First-principles data

ωB97X-D3(BJ) gives the gas-phase silylation Si(CH3)3(N(CH3)2) + SiH4 → CH3N(CH3)Si(CH3)2SiH3 + CH4 a reaction entropy ΔSr (298 K, 1 bar) of 4.7 J/(mol K) and a ZPE contribution to the enthalpy of reaction of 4.3 kJ/mol.
DFT (r2SCAN) gives H_i near the HfO2/SiO2/Si0.75Ge0.25(001) interface (Si0.75Ge0.25 strained to Si) (1.6 Å into the amorphous SiO2 from interface 4, the lower (001) face of Si0.75Ge0.25 against SiO2, bonded to 1 O at charge +1, bonded to 1 Si at charge -1) (remark: one site in one model; shallow levels aren't counted; probably a metastable form) an equilibrium charge state with EF = E_VBM of Si0.75Ge0.25 of 1 e and a lowest-energy charge state with the Fermi level at the Si0.75Ge0.25 CBM of -1 e.